First-principles data

We ran hybrid DFT (HSE06) on hexagonal diamond Si (P63/mmc, No. 194) and found that its calculated direct band gap is 1.812 eV. As measured, Si (Fd-3m) has a smallest direct gap of 3.4 eV (300 K).
When orthorhombic GeO (Cmc21, No. 36) (2 GPa) is calculated with GLLB-SC, the effective mass of electrons is 0.38 m_e.
We ran DFT (PBE) on cubic Mo4Mn2B (Fd-3m, No. 227) and found that its net magnetization is 0.38 μ_B/atom.
When rhombohedral In4GaAl2P7 (R3m, No. 160) (-2% uniaxial deformation along [0001]) is calculated with GFN1-xTB (tight binding), the elastic strain energy is 2.960 meV/atom and the uniaxial stress σ (positive in tension) is -1.962 GPa.